DFT results

the gas-phase reaction SnCl(NMe2)3 → Sn(NMe2)3 + Cl
functional: a collision-limit estimate on PBE0-D3(BJ)
remark: not checked against measurements
upper bound on log10(k∞/s⁻¹) at 200 °C: -22.8
upper bound on log10(k∞/s⁻¹) at 300 °C: -15.8
upper bound on log10(k∞/s⁻¹) at 400 °C: -10.9

gas-phase reaction YCl3(NMe3) → YCl3 + NMe3
functional: a collision-limit estimate on ωB97M(2)//PBE0-D3(BJ)
remark: not checked against measurements
upper bound on log10(k∞/s⁻¹) at 200 °C: -0.4
upper bound on log10(k∞/s⁻¹) at 300 °C: 2.9
upper bound on log10(k∞/s⁻¹) at 400 °C: 5.2